Simulation summary

crystal  symmetry  method  bulk modulus [GPa]
rhombohedral Sc2AsS  R-3m  GGA-PBEsol  99
tetragonal Au5Cu4  I4/mmm  GGA-PBEsol  171
Cs2TiI2Br4  I4/mmm  PET-OMAD-S+D3(BJ) (machine-learned potential)  17
BaLa  P-3m1  HSE03+SOC  15
trigonal Fe2In3  P-3m1  PET-OMat-S (machine-learned potential)  69
rhombohedral GeBiTe3  R-3  rVV10  27
tetragonal HfAuAg2  I4/mmm  GGA-PBEsol  149
monoclinic ScPS2Se2  C2  LDA  33